At the HSE06 level, tetragonal ordered In2CS0.5Se0.5 (space group I-4) shows a formation energy per atom of 0.11 eV/atom.

At the PBEsol level, Fe3RuPt8 (space group C2/m) (remark: not the ground state) shows a formation energy per atom of -0.14 eV/atom.